Computed values

crystal & functional & ΔE$_{f}$ [eV/atom] & observed \\
\hline
rock-salt SrO & optB86b-vdW & -2.96 & formation enthalpy = -141.1 kcal/mol (NaCl type) \\